Ne–Cl pair (neutral atoms, isolated), stationary Cl atom bombarded by Ne at the stated lab energy, classical treatment, repulsive wall only, lowest state found / scalar-relativistic r2SCAN (remark: not checked against measurements) / nuclear stopping cross section (at 157 eV): 168 eV Å² / nuclear stopping cross section (at 471 eV): 286 eV Å² / nuclear stopping cross section (at 1569 eV): 436 eV Å² / nuclear stopping cross section (at 4708 eV): 518 eV Å²
NiCl2(s) (R-3m), etch reaction NiCl2(s) + 2 HNMe2(g) → Ni(NMe2)2(g) + 2 HCl(g) / RPBE//r2SCAN+rVV10 (remark: only r2SCAN+rVV10 has a lab check's verdict; its electronic state is in doubt) / overall reaction energy per atom removed: 2.28 eV
V_O containing one H in amorphous In_5Ga_1Zn_3O_x, defect charge +1, H bridging Zn and In at 1.64 and 2.33 Å respectively, H to nearest O 2.73 Å / r²SCAN (remark: a learned potential made the glass; this method's wavenumbers just missed their lab check) / highest harmonic wavenumber of H: 1475 cm-1 / Bader charge of H: -0.46 e
O at the [1-210](10-12) STGB in hcp Ti (tilt axis [1-210], boundary plane (10-12)), solute concentration at the boundary of 1 atom/0.81 nm² / r²SCAN (remark: not checked against measurements; the host has moments that may be an artifact) / free-surface segregation energy from an interstitial site in bulk Ti (negative if bound) (solute left where the cleavage finds it): 0.37 eV
bare Cu(100), ordered monolayer of the phosphonic acid C8H19O3P (R-PO(OH)2 → RPO3H* + ½ H2, R = octyl) / optB88-vdW on rev-vdW-DF2 geometries (remark: not checked against measurements; a small difference, which magnifies errors) / reaction energy per added molecule (on going from 3.94 to 4.51 per nm², negative if favourable): -3.9 eV
4H-SiC (P63mc), Ti on Si's site next to a vacancy of C, 4H polytype, charge -1, spin 1/2, on the hexagonal site of C and the quasi-cubic site of Si, about Cs symmetry, nucleus: Si with 4 C at 1.88 to 1.89 Å, 5.18 Å from the atom with the most spin, mean of 2 alike / HSE06 (remark: the isotropic part lacks core polarization) / principal ²⁹Si hyperfine value (smallest in size): -24.9 MHz / principal ²⁹Si hyperfine value (middle in size): -25.5 MHz / principal ²⁹Si hyperfine value (largest in size): -34.7 MHz
two-Si-backed N dangling-bond trap near Si3N4 on polar-face Al0.25Ga0.75N, 2.4 Å into the amorphous Si3N4 from interface 2, the N face, (000-1), of Al0.25Ga0.75N against Si3N4, total charge 0, reaction: N• + H2 → N-H + H / r²SCAN (remark: one path at one site in one model; an end point may not be fully relaxed; the end differs between HSE06 and r2SCAN; not checked against measurements) / reverse barrier: 0.83 eV / reaction energy (final less initial state): 0.09 eV
bare cubic TaN(100), distorted, C atom (bonded to H and 2 C, and to Ta of the surface; C-C 1.37 to 1.49 Å, C-surface Ta 2.78 Å; one of 2 alike) of intact adsorbed pyridine, coverage 0.65 per nm² / r2SCAN+rVV10 (remark: the thin slab distorts; the surface is metastable, as it has a lower form) / bond length C-H: 1.09 Å / height above the adsorbate-free surface's top heavy atom: 1.9 Å
HBr adsorbed on amorphous SiO2 with 4.1 F per nm², coverage 0.69 per nm², intact / r2SCAN+rVV10 (remark: not checked against measurements; one small patch, and a learned potential made the glass; the surface is metastable, as it has a lower form) / adsorption energy (negative if bound): -0.30 eV
beta-Si3N4 (P63/m), O on N's site, 2c (on the threefold axis) N site, charge +1, no free-carrier scattering, 1e20 defects/cm³, averaged over directions / PBEsol (partly with r2SCAN force constants) + T-matrix and Boltzmann transport (remark: the same calculation in r2SCAN missed its lab check on dopants that give free carriers; the defect's scattering is probably a little low; this method makes the pure crystal's conductivity far too high) / added thermal resistivity at 300 K: 0.54 m K/kW
surface-bound SiCl4 on (210)-oriented HfSi (silicon termination, axial lengths b < c < a) / detailed balance with unit sticking on r2SCAN+rVV10//rev-vdW-DF2 (remark: the same calculation in rev-vdW-DF2 missed its lab check on binding energies) / log10 of the desorption rate constant in s⁻¹ (200 °C): 9.2 / log10 of the desorption rate constant in s⁻¹ (300 °C): 10.3 / log10 of the desorption rate constant in s⁻¹ (400 °C): 11.0
gas-phase dissociative ionization e⁻ + AlMe(NHtBu) → Al(NHtBu)⁺ + CH3 + 2 e⁻ / CCSD(T)//ωB97X-D3(BJ) (remark: not checked against measurements) / thermochemical threshold energy at 0 K: 9.53 eV
the aqueous equilibrium [PtCl3(OH)(H2O)2] ⇌ [PtCl3(OH)2(H2O)]⁻ + H⁺ / LC-ωPBE-D3(BJ)/SMD//B3LYP-D4 with no outer waters and a literature proton hydration energy (remark: the same calculation in ωB97M-V/SMD missed its lab check; the method's mean absolute error on like measurements is 4.1 log units; a species may have a lower form) / pKa at 25 °C: 2.5
aqueous-phase hydrolysis of the Si-O linkage by water in the Si(OSiH3)2F-OSiH3 cluster representing SiO2, 3 additional explicit water molecules, pure water, associative mechanism / LC-ωPBE-D3(BJ)/SMD//B3LYP-D4 (remark: this method missed its lab check) / Gibbs energy barrier at 25 °C (largest rise from the reactants or any minimum reached first): 61.6 kJ/mol / log10 of the Eyring rate per bond in s⁻¹ (25 °C, in pure water): 2.0
reaction IrCp(CO)* → Ir(CO)* + (Cp)* on Ir(211) / r2SCAN+rVV10//rev-vdW-DF2 (remark: the same calculation in rev-vdW-DF2 missed its lab check; no saddle, as the path falls straight to the products) / energy of the proposed path's top above the adsorbed reactant: 0.38 eV
2H-WS2 (P63/mmc), vacancy of S next to a vacancy of S, 2H polytype, at the measured lattice, charge 0 / r²SCAN (remark: such values missed their lab check, which had only other elements) / initial-state W 4f binding-energy shift from the perfect crystal (mean over 3 atoms 1.6 Å from the defect's centre): -0.03 eV / initial-state S 2p binding-energy shift from the perfect crystal (mean over 12 atoms 3.4 Å from the defect's centre): 0.10 eV / initial-state S 2p binding-energy shift from the perfect crystal (one atom 4.9 Å from the defect's centre): -0.01 eV
amorphous SiCN:H dielectric whose H atomic fraction is 21% (represented by Si46N32C26H28), reaction Si-C + HF → Si-F + H-C of one molecule with one Si-C bond, Si–C 1.91 Å, one bond taken as typical, target Si linked to 2 N and 2 C, outgoing C linked to 4 Si at 98°/118°/137° to the bond / PBE0-D3(BJ) on r2SCAN+rVV10 geometries (remark: the same calculation in r2SCAN+rVV10 missed its lab check on reaction energies; the glass is a bond-switching model; other bonds change too; this glass's gap and easiest reactions may be those of defects) / reaction energy (from the free gas and the empty glass, negative if favourable): -0.31 eV
bare Mo(110), reaction [C5H7O2]* + Mo(cht)(CO)3 → [C5H7O2]Mo(cht)(CO)2* + CO (Mo(cht)(CO)3 = tricarbonyl(cycloheptatriene)molybdenum) at a full inhibitor layer of acetylacetone (enol) (bound by Hacac → C5H7O2* + ½ H2; 3.3 per nm²), 1.54 nm² cell, gas at 10 Pa / transition-state theory on optB88-vdW//r2SCAN+rVV10 (remark: not checked against measurements; an unconfirmed saddle; with estimated vibrations) / log10 of the net rate per site in s⁻¹, ignoring competing reactions (150 °C): -19.3 / log10 of the net rate per site in s⁻¹, ignoring competing reactions (250 °C): -16.5 / log10 of the net rate per site in s⁻¹, ignoring competing reactions (350 °C): -14.5
amorphous Ta2O5 with 4.7 OH per nm², butylphosphonic acid adsorbed, 1.27 nm² cell / transition-state theory on optB88-vdW//r2SCAN+rVV10 (remark: not checked against measurements; one patch of a glass that a learned potential made; the slab has a lower form) / Arrhenius activation energy of molecular desorption (250 °C): 2.19 eV / log10 of the rate constant of molecular desorption in s⁻¹ (150 °C): -5.0 / log10 of the rate constant of molecular desorption in s⁻¹ (250 °C): 0.0 / log10 of the rate constant of molecular desorption in s⁻¹ (350 °C): 3.3 / log10 of the rate constant of molecular desorption in s⁻¹ (450 °C): 5.8
Al (Fm-3m, #225), decohesion at a (111) layer of iridium atoms substituting for aluminum, Ir coverage 3.63 atoms nm⁻² or 1 per 4 primitive 1×1 cells, no net cell charge, cleavage through a 2.30 Å interlayer gap / PBEsol on rescaled r2SCAN geometries (remark: not checked against measurements) / relaxed work of separation (both faces together): 2.13 J/m²
bare Ru(0001) surface, band of the C-H stretch of CH bonded to two C and Ru (the higher in wavenumber of 2 such; 3 modes per cell) at the reacting site after the step aniline → NHPh* + H* (aniline dissociates at a bond to H), computational cell 1.0 nm² in area / rev-vdW-DF2 (remark: such values missed their lab check in r2SCAN+rVV10; the product may have lower forms) / harmonic wavenumber (intensity-weighted mean): 3051 cm-1
amorphous Si28B6P4O75 (BPSG, 3 B : 2 P : 14 Si), reaction P=O + H2O → P(OH)-OH of one molecule with one P=O bond, for one 1.45 Å P=O bond chosen for a low-energy transition state, attacked P bonded to 4 O, double-bonded O to 1 P / PBE0-D3(BJ) on r2SCAN+rVV10 geometries (remark: barely checked against measurements; the glass is a bond-switching model; other bonds change too; probably about 0.2 eV too low, to judge by coupled cluster on molecules; the highest of 2 saddles; a higher saddle may lie on the way) / transition-state energy (relative to the free gas and the empty glass): 0.69 eV
gas-phase dissociative electron attachment e⁻ + Co(iPr-amd) → Co + iPr-amd⁻, iPr-amd: N,N'-diisopropylacetamidinato / ωB97M-V//ωB97X-D3(BJ) (remark: not checked against measurements) / thermochemical threshold energy at 0 K: 1.37 eV
ZnInGaO4 (R3m, #160), vanadium on the zinc site, ordered model, q = +3 / PBEsol (partly with r2SCAN force constants) + T-matrix (remark: not checked against measurements; the defect's scattering is probably a little low; a weak resonance can come from the cell's size; the real, disordered material conducts heat much less well) / resonant phonon-scattering frequency: 2.1 THz